{"formula": "Ru(0001) (clean surface)", "case": "C atom (in CHO2; bonded to 2 O, and to Ru of the surface) of reacted HCOOH (split into CHO2 (on Ru) and H (on Ru)), coverage 0.99 × 10¹⁴ cm⁻²", "xc": "r²SCAN on r²SCAN+rVV10 geometries", "remark": "other products may be lower", "initial-state Bader charge of C (no core hole) [e]": 1.29, "Bader charge on core-ionised C, counting the hole's positive charge [e]": 0.34, "screening electrons gained by the adsorbate with the core hole (Bader count, which overstates charge transfer)": 0.99}